Simulation summary

When the loss of AsH₃ from BCl₃(AsH₃) to give BCl₃ in the gas phase is calculated with PBE0-D3(BJ)//ωB97X-D3(BJ) (remark: not checked against measurements), the BDE(0 K) is 0.05 eV.